compound & symmetry & system & functional & remark & result \\
\hline
cubic YCrF6 & Fm-3m, No. 225 & - & r2SCAN+U & - & elastic constant C11 253 GPa; elastic constant C12 17.4 GPa; elastic constant C44 16.0 GPa \\
rhombohedral Ba4Th3PuN8 & R-3m, No. 166 & - & r²SCAN & - & computed E_gap 0.00 eV \\
monoclinic MnCu6Au2 & C2/m, No. 12 & - & r²SCAN & - & maximum sphere-projected spin moment 4.04 μ_B \\
cubic NiPdZnGa & F-43m, No. 216 & - & r²SCAN & - & electronic DOS at the Fermi energy 0.44 per eV per atom \\
monoclinic NaBiSn2Br8 & P2/m, No. 10 & - & r2SCAN shifted to the HSE06 gap+SOC & - & computed absorption edge offset above Eg 0.23 eV; optical absorption edge at 10 μm⁻¹ (direct transitions only) 2.17 eV; absorption coefficient at 589 nm from direct transitions 6.9 per μm; ideal solar cell efficiency η (thickness L = 0.5 μm, direct absorption) 19.7 % \\
monoclinic Na4NiPd3O8 & C2/m, No. 12 & - & HSE & - & highest Ni on-site moment magnitude within atom-centered spheres 1.71 μ_B \\
monoclinic GaGeS3 & C2/m, No. 12 & - & r2SCAN+rVV10 & - & electron density-of-states effective mass 0.69 m_e; 300 K effective density of conduction-band states NC 1.5e+19 cm^-3; energy separation to the next conduction band 0.56 eV; hole eff. mass 0.86 m_e; density-of-states mass md* for holes 1.4 m_e; hole effective density of states (Nv) at room temperature 4.1e+19 cm^-3 \\
Mn2PS6 & P-31m & - & r2SCAN+rVV10 & - & electron density-of-states effective mass 3.2 m_e; 300 K effective density of conduction-band states NC 1.4e+20 cm^-3; gap to the next-higher conduction band in the same spin channel 0.13 eV; hole eff. mass 1.2 m_e; density-of-states mass md* for holes 4.9 m_e; hole effective density of states (Nv) at room temperature 2.7e+20 cm^-3 \\
tetragonal Ti4ZnGe7 & I-4m2, No. 119 & - & r²SCAN & - & Ge 4p orbital occupancy per atom 2.9; occupied Ge 4p band center relative to the Fermi level -3.71 eV \\
rhombohedral LaPt2Cu & R-3m, No. 166 & - & r²SCAN & - & closest Pt–Cu contact distance 2.60 Å; closest La–Pt contact distance 3.11 Å; closest La–Cu contact distance 3.18 Å \\
tetragonal HfNiRu2B & P4/mmm, No. 123 & - & r²SCAN & - & wavelength at the reflectance minimum 430 nm; reflectivity at the dip 48 % \\
monoclinic Ti4TaRu & C2/m, No. 12 & - & r²SCAN & - & elastic shear modulus 65.4 GPa; elastic modulus 172 GPa; negative ratio of transverse to axial strain 0.31; density 8.04 g cm⁻³; incompressibility K 154 GPa; universal anisotropy 0.13 \\
La3ScSe4 & Cmmm & - & r2SCAN+rVV10 & - & La 5d orbital occupancy per atom 2.2; La 4f orbital occupancy per atom 0.2; occupied La 4f band center relative to the Fermi level -2.31 eV; Sc 3d orbital occupancy per atom 1.8; occupied Sc 3d band center relative to the Fermi level -2.88 eV; Se 4p orbital occupancy per atom 4.5 \\
Na3MnSc3Se8 & R-3m & - & r²SCAN & - & convex hull distance ΔE_hull 38 meV atom⁻¹; cohesive energy 4.16 eV atom⁻¹; density 4.13 g cm⁻³ \\
CoPtTe4 & P2/m & - & r2SCAN+rVV10 & - & interband imaginary permittivity ε″ at 3 eV 13; interband imaginary permittivity ε″ at 5 eV 6.6 \\
CoAu5Zn6 & C2/m & - & r²SCAN & - & closest Co–Zn contact distance 2.61 Å; closest Au–Zn contact distance 2.64 Å \\
orthorhombic Mg2Ir2Zn & Immm, No. 71 & - & r²SCAN & metallic, and in good metals electrons carry most of the heat & ratio of bulk modulus to shear modulus 2.84; longitudinal elastic wave velocity (vl) 4.31 km s⁻¹; transverse elastic wave velocity vt 2.11 km s⁻¹; average sound velocity 2.37 km s⁻¹; ΘD 275 K; minimal lattice thermal conductivity (k_min) 0.72 W/(m·K) \\
RbKMnF4 & I4mm & - & r2SCAN+U & - & me* 0.53 m_e \\
hexagonal CaRhSn & P-62m, No. 189 & 119Sn Mössbauer spectrum & r²SCAN & - & isomeric shift of Sn referred to CaSnO3 or SnO2 1.79 mm/s; Sn quadrupole splitting 0.68 mm/s; Vzz(Sn) -8.23 ×10²¹ V/m²; quadrupole asymmetry parameter for tin 0.02 \\
tetragonal RbTl2CuBr5 & I4cm, No. 108 & - & r2SCAN+U+rVV10 & - & modulus of the Cu atomic spin moment with SO coupling 0.31 μ_B \\
triclinic C15H12Ag2N4O6S & P-1, No. 2 & - & r2SCAN+rVV10 & - & closest C–H contact distance 1.08 Å; closest O–N contact distance 1.24 Å; closest C–N contact distance 1.32 Å; shortest C–C bond length 1.37 Å; closest C–S contact distance 1.78 Å; closest Ag–N contact distance 2.27 Å \\
orthorhombic YNiGe & Pnma, No. 62 & - & r²SCAN & - & E_f -0.83 eV atom⁻¹ \\
C6H5NO2S3 & P21/c & - & HSE & - & computed direct gap Eg^dir 3.77 eV; computed Eg (with SOC) 3.73 eV \\
orthorhombic K2MgO2 & Ibam, No. 72 & - & r²SCAN & - & electron mass parallel to the c-axis 0.38 m_e; electron effective mass along the a axis 0.41 m_e; me*[010] 0.46 m_e \\